{"compound": "substrate-free Hf0.5Zr0.5O2 film with a thickness of 8 cation layers, cut parallel to the (110) plane of the polar Pca21 crystal", "system": "polar c axis, layer-by-layer Hf/Zr ordering, 1 adsorbed HF per face per 37 Å² surface unit cell", "method": "r2SCAN+rVV10", "remark": "not checked against measurements", "avg. bond length (cation layer no. 1 from the surface, top/bottom avg.) [Å]": 2.084, "avg. bond length (cation layer no. 2 from the surface, top/bottom avg.) [Å]": 2.132, "avg. bond length (cation layer no. 3 from the surface, top/bottom avg.) [Å]": 2.134, "avg. bond length (cation layer no. 4 from the surface, top/bottom avg.) [Å]": 2.137}
{"compound": "dimerized Si(100) slab (2×1 reconstruction, one terminal H per dimer atom)", "system": "band of the antisymmetric C-H stretch of CH2 bonded to C and Si (mixed with the antisymmetric C-H stretch of CH2 bonded to two C; one mode per cell) at the reacting site after the step Si-H* + Si(nPr)Cl3 → Si-Si(nPr)Cl2* + HCl, in-plane cell area of 1.2 nm²", "method": "r2SCAN+rVV10", "remark": "not checked against measurements; this method's intensities are noisy on Si and Ge, and weak ones by twofold or more; the product may have lower forms", "I_IR per cell (E ⊥ surface) [km/mol]": 1.2}
{"compound": "amorphous HfO2 surface with an OH density of 6.7 nm⁻²", "system": "reaction O-[C6H11]* + Hf(NMe2)4 → O-Hf(NMe2)3* + [C6H11]NMe2 (Hf(NMe2)4 = tetrakis(dimethylamido)hafnium) at a full inhibitor layer of 3-hexyne (bound by hexyne + H* → C6H11*; 2.5 per nm²), in-plane cell area 1.19 nm², pressure of the gas 10 Pa", "method": "transition-state theory on rev-vdW-DF2//r2SCAN+rVV10", "remark": "not checked against measurements; an unconfirmed saddle; one patch of a glass that a learned potential made; the separated products may be too high; with estimated vibrations", "log10(r_net / s⁻¹) per site at 150 °C, competing reactions neglected": -17.6, "log10(r_net / s⁻¹) per site at 250 °C, competing reactions neglected": -15.5, "log10(r_net / s⁻¹) per site at 350 °C, competing reactions neglected": -14.0}
{"compound": "O-site N dopant in amorphous InGaZnO (In/Ga/Zn = 2/1/1)", "system": "where the host O had bonds of 1.98 Å to Zn and 2.07, 2.15 and 2.28 Å to In, Fermi level at the bottom of the conduction band, with respect to 1/2 N2 and 1/2 O2", "method": "HSE06 hybrid DFT", "remark": "a learned potential made the glass; not checked against measurements, and a related check on crystals missed; one site in one model", "energy required to form the defect in charge state +1 [eV]": 5.21, "energy required to form the defect in charge state -1 [eV]": 4.03}
{"compound": "GaN", "system": "pair made of a substitutional Sn impurity at the Ga site and a substitutional Li impurity at the Ga site (SnGa–LiGa), charge 0, C1 symmetry, local vibrational mode: the 3rd highest of 5, in a phonon gap", "method": "r2SCAN meta-GGA", "remark": "its lab check passed, but had no case like this", "harmonic isotope shift for ⁷Li → ⁶Li substitution at the defect Li site [cm⁻¹]": 7.9}
{"compound": "gaseous Ru(dmbd)⁺", "system": "doublet, cation of: (2,3-dimethylbutadiene)ruthenium", "method": "ωB97X-D3(BJ)", "zero point energy (ZPE) [eV]": 3.939}
{"compound": "CNC(CH3)NC* → CH3CNC* + CN* on Ru(10-15)", "method": "harmonic transition-state theory on rev-vdW-DF2", "remark": "this method missed its lab check on barriers", "log10(k_1/s⁻¹), forward step, T = 200 °C": 7.1, "log10(k_1/s⁻¹), forward step, T = 300 °C": 8.2, "log10(k_1/s⁻¹), forward step, T = 400 °C": 8.9, "log10 of the site-normalized backward rate constant in s⁻¹ at unit coverages, 300 °C": 1.6}
{"compound": "C in place of one Sc atom in the top plane of the Sc-terminated ScSi(010) surface", "system": "axes c < a < b, C relaxes off the site", "method": "rev-vdW-DF2", "z(C) − z(top atoms of clean surface) [Å]": -0.23, "distance of C from the ideal lattice position [Å]": 1.87, "shortest C–Si distance [Å]": 1.84, "shortest C–Sc distance [Å]": 2.08, "q_Bader(C) [e]": -2.16, "largest atomic displacement in the host lattice [Å]": 0.27}